Computed values

As measured, Cu2S (phase not stated) has a thermal conductivity of 0.00418 W/(cm K), or 0.418 W/(m K) (293.2 K). Calculations on tetragonal chalcocite (Cu2S) (temperature: 300) with Boltzmann equation in r²SCAN yield a lattice thermal conductivity (κ_xx + κ_yy + κ_zz)/3 at 300 K (r2SCAN, BTE) of 1.09 W/(m·K), a minimum over directions of the lattice thermal conductivity κ_l at 300 K from r2SCAN Boltzmann transport of 0.87 W/(m·K), a ratio of maximum to minimum directional lattice thermal conductivity at 300 K from the Boltzmann transport equation with the r2SCAN functional of 1.37, a mean relative phonon linewidth at 300 K (BTE, r2SCAN) of 6.37 % and an off-diagonal share of the lattice thermal conductivity at 300 K from r2SCAN Boltzmann transport of 20.95 %. Calculations on AgSbO3 (Pnn2, orthorhombic) (temperature: 300) with Boltzmann equation in r²SCAN yield a lattice thermal conductivity (κ_xx + κ_yy + κ_zz)/3 at 300 K (r2SCAN, BTE) of 0.75 W/(m·K), a minimum over directions of the lattice thermal conductivity κ_l at 300 K from r2SCAN Boltzmann transport of 0.74 W/(m·K), a ratio of maximum to minimum directional lattice thermal conductivity at 300 K from the Boltzmann transport equation with the r2SCAN functional of 1.03, a mean relative phonon linewidth at 300 K (BTE, r2SCAN) of 7.60 % and an off-diagonal share of the lattice thermal conductivity at 300 K from r2SCAN Boltzmann transport of 61.00 %. Calculations on MoCu2Te4 (I-42m, tetragonal) (temperature: 300) with Boltzmann equation in r²SCAN+rVV10 yield a lattice thermal conductivity (κ_xx + κ_yy + κ_zz)/3 at 300 K (r2SCAN, BTE) of 3.68 W/(m·K), a minimum over directions of the lattice thermal conductivity κ_l at 300 K from r2SCAN Boltzmann transport of 1.32 W/(m·K), a ratio of maximum to minimum directional lattice thermal conductivity at 300 K from the Boltzmann transport equation with the r2SCAN functional of 3.68, a mean relative phonon linewidth at 300 K (BTE, r2SCAN) of 0.98 % and an off-diagonal share of the lattice thermal conductivity at 300 K from r2SCAN Boltzmann transport of 1.15 %.